Simulation summary

WTaCN (space group Pmn2_1); PET-MAD-S 1.6 (machine-learned potential); min. optical phonon freq. at Γ (imag. as negative) 140.0 1/cm
InGe2SbS5, sheet, +1.2% biaxial strain in its plane; HSE06@PBE; calculated energy gap 1.18 eV
Co2PtPd (space group Cmmm), +2% uniaxial strain along [001]; PET-OMat-S (machine-learned potential); applied uniaxial stress (σ > 0 for tension) 4.745 GPa
ZrGe (space group Fm-3m); DFT (LDA); atomic volume 19.3 Å³/atom
ScP2S4I (space group P4/mmm), at 4.5 GPa; AM05; density of electronic states g(E) within roughly 0.2 eV on either side of the Fermi level 0.272 states/eV per atom
wurtzite CdSe, +0.75% shear strain between [11-20] and [1-100]; DFT-PBEsol; strain energy per atom 0.065 meV per atom; tangential stress 0.101 GPa
TiVO4 (space group Imm2); vdW-DF (remark: doubtful: differences from other cells or methods may come from unequal k-meshes, smearings or other settings); spin polarisation of the electronic states near the Fermi level 97.79 %
Ag3Eu2Si5 (space group Ibam); PBE+U; formation energy -0.22 eV/atom